DFT results

| crystal | case | method | remark | passivation reaction energy (negative if exothermic) exchanging atoms with orthorhombic S8 and N2 molecules (Fermi level at mid-gap of GaN) [eV] |
|---|---|---|---|---|
| N dangling bond (two Si back-bonds) with S at the N site, near the polar-face Si3N4/GaN interface | 2.7 Å into the amorphous Si3N4 from interface 1, the Ga face, (0001), of GaN against Si3N4 | HSE06 | one site in one model; not checked against measurements | 0.30 |